Calculated properties

monoclinic Lu₂Ti₂O₇ (lutetium dititanate) (C2/m) by r2SCAN meta-GGA => single-crystal elastic constant C44 46.7 GPa, single-crystal elastic constant C55 57.8 GPa, single-crystal elastic constant C66 47.0 GPa, single-crystal elastic constant C15 -3.8 GPa, single-crystal elastic constant C25 29.4 GPa, single-crystal elastic constant C35 -0.2 GPa
tetragonal AlTa₂Ti (P4/mmm) by r2SCAN meta-GGA => magnitude of C_Q(Ta) 719 MHz, position of the highest-frequency peak in the tantalum NQR spectrum 151 MHz, principal component of the electric field gradient at the aluminum site -0.93 ×10²¹ V/m², EFG asymmetry parameter η at the Al site 0.00, magnitude of C_Q(Al) 3.30 MHz, position of the highest-frequency peak in the aluminum NQR spectrum 0.989 MHz
cubic CGdRh₃ (Pm-3m) by r2SCAN meta-GGA => 2p orbital population per C atom (occupied states) 3.1, DOS-weighted average of E − E_F over occupied C 2p states -5.87 eV
Ba3U2NpO9 (P-3m1) by r2SCAN+U => mean net atomic charge of Ba from Bader analysis 1.59 e, mean net atomic charge of U from Bader analysis 2.52 e, mean net atomic charge of Np from Bader analysis 2.45 e, mean net atomic charge of O from Bader analysis -1.36 e
hexagonal O₁₂Se₂TlV₃ (P6₃) by HSE06 hybrid DFT => calculated E_gap 3.99 eV
triclinic O₈Ti₄V (P1) by r2SCAN+U => single-crystal elastic constant C24 -15.0 GPa, single-crystal elastic constant C25 2.2 GPa, single-crystal elastic constant C26 -1.6 GPa, single-crystal elastic constant C34 -14.8 GPa, single-crystal elastic constant C35 27.7 GPa, single-crystal elastic constant C36 0.8 GPa
(C8H14N2)Cl2 (P-1) by r2SCAN+rVV10 => valence-band separation E_v1 − E_v2 0.23 eV
Sr2Mg3Zn4 (Cmce) by r2SCAN meta-GGA => shortest Mg–Zn bond length 2.77 angstrom, shortest Sr–Zn bond length 3.14 angstrom
monoclinic C₁₄H₁₆N₆O₂ (Cc) by r2SCAN+rVV10 shifted to the HSE06 gap => long-wavelength index of refraction 1.78, high-frequency dielectric constant ε_∞ 3.15, index of refraction at 589 nm 1.84, double refraction at long wavelengths 0.175, refractive-index anisotropy at 589 nm 0.231, Abbe value 14
monoclinic KWCl₆ (potassium hexachlorotungstate(V)) (C2/c) by r2SCAN+U+rVV10 => effective mass of electrons 8.10 m_e
tetragonal F₂Fe₂OSe₂Sr₂ (I4/mmm) by r2SCAN meta-GGA => principal component of the electric field gradient at the oxygen site -4.93 ×10²¹ V/m², EFG asymmetry parameter η at the O site 0.09, magnitude of C_Q(O) 3.05 MHz, position of the highest-frequency peak in the oxygen NQR spectrum 0.913 MHz, principal component of the electric field gradient at the selenium site -3.27 ×10²¹ V/m², EFG asymmetry parameter η at the Se site 0.00
Sn2SbSe6 (C2/m) by r2SCAN+rVV10 => visible light transmittance of a 10 nm film 59 %, width of the hyperbolic region 0.40 eV, mean interband ε″ (800–2500 nm) 4.6
orthorhombic Ir₅Sc₆Sn (Immm) by r2SCAN meta-GGA => L* (CIELAB colour) 72, a* coordinate in CIELAB color space 10, b* 15, C* 18
C8H8N6NiS2 (P21/c) by r2SCAN+rVV10 => single-crystal elastic constant C44 6.6 GPa, single-crystal elastic constant C55 6.0 GPa, single-crystal elastic constant C66 7.2 GPa, single-crystal elastic constant C15 5.6 GPa, single-crystal elastic constant C25 -1.6 GPa, single-crystal elastic constant C35 -0.7 GPa
trigonal C₂Ga₂Ti₃V (P3m1) by r2SCAN meta-GGA => average QTAIM atomic volume of Ti 9.5 Å3, average QTAIM atomic volume of V 9.9 Å3, average QTAIM atomic volume of Ga 20.8 Å3, average QTAIM atomic volume of C 12.4 Å3
tetragonal MnRh₂Ti (P4/mmm) by r2SCAN meta-GGA => product of resistivity and electron mean free path along the least favourable axis 79.5 ×10⁻¹⁶ Ω m²